Computed values

Formula, Space group, Functional, Static k value
BaCuO2, Cmcm, r2SCAN and HSE06, 22
CaMn2O4 marokite, -, r2SCAN+U and HSE06, 15
RbNd2CuS4, Cmcm, DFT-r2SCAN, 14
Ba2ZrSnO6, Fm-3m, DFT-r2SCAN, 24